First-principles data

Compound, Symmetry, System, Theory, Lowest optical phonon frequency at Γ (imaginary shown as negative) [cm^-1]
hafnium silicon selenide (HfSiSe), #129, (001)-plane biaxial strain: -1%, PBEsol, 96.41
CdHgSSe, #156, -, PET-OMAD-S+D3(BJ) (machine-learned potential), 21.85
1T-titanium diselenide, -, "under biaxial strain of -2.4% in the (0001) plane, other dimensions fixed", PBE+D3(BJ), 142.5
AlAsGa2Sb2, #156, "under biaxial strain of +1.5% in the (0001) plane, other dimensions fixed", SevenNet-l3i5 (machine-learned potential), 43.34